LiAgF (P2/m), superlattice, 1/1 stacking / PW91 / density of states within about 0.4 eV of the Fermi level: 0.092 states/eV per atom